Simulation summary

With scalar-relativistic LDA, we obtain for an isolated pair of neutral Y and W atoms (lowest electronic state found, spin-unrestricted) (remark: unlike r2SCAN's) a net unpaired electron count at an internuclear distance of 1.8 Å of 3. Calculations on an isolated Ca⁰–Fe⁰ atom pair (lowest-energy spin-unrestricted solution found) with scalar-relativistic r²SCAN yield a net unpaired electron count at an internuclear distance of 0.5 Å of 2, a net unpaired electron count at an internuclear distance of 0.6 Å of 0.00, a net unpaired electron count at an internuclear distance of 0.7 Å of 0.00, a net unpaired electron count at an internuclear distance of 0.8 Å of 0.00, a net unpaired electron count at an internuclear distance of 0.9 Å of 0.00 and a net unpaired electron count at an internuclear distance of 1 Å of 0.00.